First-principles data

HSE06 run on cubic Y2O3 (Ia-3), N on O's site next to interstitial H, charge -1, spin 1/2, about C1 symmetry, nucleus: Y with 6 O at 2.24 to 2.39 Å, 3.75 Å from the atom with the most spin (remark: hardly checked against measurements for such a metal; this charge is never the stable one; the orbital term is left out, and may be large; the isotropic part lacks core polarization) finished: isotropic part of the ⁸⁹Y hyperfine tensor = -27.1 MHz, anisotropic ⁸⁹Y hyperfine parameter b (A∥ = a + 2b) = -2.99 MHz